Simulation summary

RPBE//rev-vdW-DF2 predicts that Ru(OH)(ads) on Ru(101̄1) (remark: the same calculation in rev-vdW-DF2 missed its lab check) has a formation energy (against Ru(s), H2O(g) and H2(g)) of -0.04 eV. RPBE//rev-vdW-DF2 gives CH₃O on Mo(110) with 6.2 preadsorbed Br atoms per nm² (simulation cell of 1.12 nm² in the surface plane) (remark: the same calculation in rev-vdW-DF2 missed its lab check on clean surfaces) a formation energy (against CH4(g), H2O(g) and H2(g)) of 0.62 eV and a change in adsorption energy from the clean surface (positive if weaker) of 0.31 eV.